| Compound | Space group | Case | Method | Remark | Result |
|---|---|---|---|---|---|
| Hg2SiTe4 | I-4 | Au substituting for Hg (site 2 of 2), 1 in 10 | r2SCAN meta-GGA | - | lattice parameter a 6.106 angstrom; unit-cell edge length c 12.27 angstrom; avg. dopant–NN distance (4 neighbors) 2.737 angstrom; lattice volume change on a per-atom basis -1.077 % |
| PdSi3P4 | I-42m | Ge substituting for Si (site 2 of 2), 1 in 12 | r2SCAN meta-GGA | - | lattice parameter a 5.276 angstrom; unit-cell edge length c 10.54 angstrom; avg. dopant–NN distance (4 neighbors) 2.359 angstrom; lattice volume change on a per-atom basis 0.733 % |
| orthorhombic BaCaZnSe₃ | Cmcm | - | r2SCAN meta-GGA | - | lattice parameter a 4.243 angstrom; cell length b 14.15 angstrom; unit-cell edge length c 11.04 angstrom |
| GeSi6 | R-3m | - | r2SCAN meta-GGA | - | lattice parameter a 3.872 angstrom; unit-cell edge length c 66.27 angstrom |
| monoclinic ZrTa₃Ir₄Si₄ | Pm | Nb_Ta (next to 6 Ir, 5 Si and 4 Ta), substitution level 1/6 | r2SCAN meta-GGA | - | lattice parameter a 6.439 angstrom; cell length b 3.827 angstrom; unit-cell edge length c 7.304 angstrom; avg. dopant–NN distance (15 neighbors) 2.961 angstrom; lattice volume change on a per-atom basis 0.125 % |
| orthorhombic Fe₆Co₃Pt₄Ni₃ | Cmmm | Al_Fe (next to 2 Co, 4 Fe, 2 Ni and 4 Pt), substitution level 1/12 | r2SCAN meta-GGA | - | lattice parameter a 7.281 angstrom; cell length b 7.449 angstrom; unit-cell edge length c 7.415 angstrom; avg. dopant–NN distance (12 neighbors) 2.659 angstrom; lattice volume change on a per-atom basis 0.217 % |
| tetragonal Fr₂PdF₄ | P4/mmm | Al_Pd, substitution level 1/4 | r2SCAN meta-GGA | doubtful: the cell's symmetry or starting geometry may have kept it from a lower structure | lattice parameter a 6.760 angstrom; unit-cell edge length c 4.035 angstrom; avg. dopant–NN distance (4 neighbors) 1.724 angstrom; lattice volume change on a per-atom basis 0.583 % |
| tetragonal CaNi₂SiAs | I4mm | P_As, substitution level 1/5 | r2SCAN meta-GGA | - | lattice parameter a 3.982 angstrom; unit-cell edge length c 9.700 angstrom; avg. dopant–NN distance (5 neighbors) 2.286 angstrom; lattice volume change on a per-atom basis -1.264 % |
| MgBi₂Te₄ | - | Sn_Bi in a sheet, substitution level 1/8 | r2SCAN meta-GGA | - | lattice parameter a 4.352 angstrom; thickness d from the bottommost to the topmost atom 10.93 angstrom; avg. dopant–NN distance (6 neighbors) 3.118 angstrom; relative change in area per atom -0.610 % |
| trigonal Nb₆FeSn₂ | P31m | Ge_Sn, substitution level 1/6 | r2SCAN meta-GGA | - | lattice parameter a 7.388 angstrom; unit-cell edge length c 3.412 angstrom; avg. dopant–NN distance (9 neighbors) 2.752 angstrom; lattice volume change on a per-atom basis -1.501 % |
| triclinic Ag₅Al₂ | P-1 | - | r2SCAN meta-GGA | - | lattice parameter a 4.935 angstrom; cell length b 6.834 angstrom; unit-cell edge length c 7.408 angstrom |
| rhombohedral InNiF₆ | R-3 | Cd_In, substitution level 1/4 | r2SCAN meta-GGA | doubtful: the cells may be in different spin or electronic states, so their differences needn't come from the stated change | lattice parameter a 4.997 angstrom; unit-cell edge length c 13.76 angstrom; lattice volume change on a per-atom basis -2.946 % |
| orthorhombic SrMg₂Au | Cmcm | K_Sr, substitution level 1/8 | r2SCAN meta-GGA | - | lattice parameter a 4.427 angstrom; cell length b 11.44 angstrom; unit-cell edge length c 8.359 angstrom; avg. dopant–NN distance (13 neighbors) 3.601 angstrom; lattice volume change on a per-atom basis 0.809 % |
| tetragonal YCu₆Ge₂ | P4/mmm | - | r2SCAN meta-GGA | - | lattice parameter a 4.028 angstrom; unit-cell edge length c 8.006 angstrom |
| monoclinic ordered Sr₀.₅Ca₀.₅UO₄ | P2/m | N_O (site 2 of 4), substitution level 1/16 | DFT (PBEsol) | - | lattice parameter a 6.456 angstrom; cell length b 3.862 angstrom; unit-cell edge length c 6.716 angstrom; avg. dopant–NN distance (10 neighbors) 2.491 angstrom; lattice volume change on a per-atom basis 0.619 % |
| La9Co2Sn3 | P-3m1 | - | r2SCAN meta-GGA | - | lattice parameter a 7.383 angstrom; unit-cell edge length c 9.053 angstrom |
| tetragonal LaSnSe | P4/nmm | - | r2SCAN meta-GGA | - | lattice parameter a 4.222 angstrom; unit-cell edge length c 9.643 angstrom |
| Y2Pt9Sb | P4/mmm | Sn substituting for Sb, 1 in 4 | r2SCAN meta-GGA | - | lattice parameter a 4.083 angstrom; unit-cell edge length c 12.21 angstrom; avg. dopant–NN distance (12 neighbors) 2.848 angstrom; lattice volume change on a per-atom basis -0.131 % |
| CdPSe₂S | - | Br_Se in a sheet, substitution level 1/12 | r2SCAN meta-GGA | - | lattice parameter a 6.425 angstrom; cell length b 11.41 angstrom; thickness d from the bottommost to the topmost atom 3.769 angstrom; average distance from the impurity site to its closest neighbour 2.769 angstrom; relative change in area per atom 1.411 % |
| hexagonal LaYPd₄Al₂ | P-6m2 | Zn_Al, substitution level 1/8 | r2SCAN meta-GGA | - | lattice parameter a 4.391 angstrom; unit-cell edge length c 9.434 angstrom; avg. dopant–NN distance (6 neighbors) 2.650 angstrom; lattice volume change on a per-atom basis -0.190 % |
| orthorhombic Hf₃NbCN₂ | Imm2 | - | r2SCAN meta-GGA | - | lattice parameter a 4.445 angstrom; cell length b 4.559 angstrom; unit-cell edge length c 9.121 angstrom |
| MoAl5 | R-3c | Bi substituting for Al (next to 10 Al and 2 Mo), 10% Bi | r2SCAN meta-GGA | - | lattice parameter a 5.025 angstrom; unit-cell edge length c 26.84 angstrom; avg. dopant–NN distance (12 neighbors) 2.913 angstrom; lattice volume change on a per-atom basis 8.028 % |
| orthorhombic AuCu₂SbS₄ | Fmm2 | - | r2SCAN meta-GGA | - | lattice parameter a 7.813 angstrom; cell length b 7.817 angstrom; unit-cell edge length c 10.81 angstrom; calculated density 5.774 g/cm3; mean distance to the closest neighbouring atom 2.337 angstrom; average distance d_avg from Au to the 4 nearest atoms 2.492 angstrom |
| cubic indium mononitride | - | Ru_In, substitution level 1/16 | r2SCAN meta-GGA | - | lattice parameter a 4.987 angstrom; avg. dopant–NN distance (4 neighbors) 1.963 angstrom; lattice volume change on a per-atom basis -0.756 % |
| trigonal Cd₁₈Se₆Te₁₁S | P31m | - | HSE06 hybrid DFT | - | lattice parameter a 7.820 angstrom; unit-cell edge length c 22.14 angstrom |
| NbRh5Si | P4/mmm | - | r2SCAN meta-GGA | - | lattice parameter a 3.919 angstrom; unit-cell edge length c 6.590 angstrom |
| tetragonal Ta₃Cr | P4/mmm | - | DFT (PBEsol) | - | lattice parameter a 3.145 angstrom; unit-cell edge length c 6.487 angstrom; calculated density 15.39 g/cm3; mean distance to the closest neighbouring atom 2.717 angstrom; average distance d_avg from Ta to the 8 nearest atoms 2.780 angstrom |
| PtNi3Ge4 | Pm | - | r2SCAN meta-GGA | - | lattice parameter a 5.406 angstrom; cell length b 3.519 angstrom; unit-cell edge length c 5.935 angstrom; angle between the a and c axes of the conventional cell 90.11 degrees |
| orthorhombic RuWO₅ | Pmma | N_O (next to 2 Ru), substitution level 1/20 | r2SCAN meta-GGA | - | lattice parameter a 6.909 angstrom; cell length b 3.729 angstrom; unit-cell edge length c 6.199 angstrom; avg. dopant–NN distance (2 neighbors) 1.794 angstrom; lattice volume change on a per-atom basis 0.333 % |
| tetragonal ordered Cd₀.₅Hg₀.₅S | I-42d | - | r2SCAN meta-GGA | - | lattice parameter a 5.897 angstrom; unit-cell edge length c 11.82 angstrom |
| rock-salt neptunium monotelluride | - | I_Te, substitution level 1/16 | DFT (PBEsol) | - | lattice parameter a 6.097 angstrom; avg. dopant–NN distance (6 neighbors) 3.063 angstrom; lattice volume change on a per-atom basis -0.086 % |
| LaPt4Ni | P-31m | - | r2SCAN meta-GGA | - | lattice parameter a 5.390 angstrom; unit-cell edge length c 8.455 angstrom |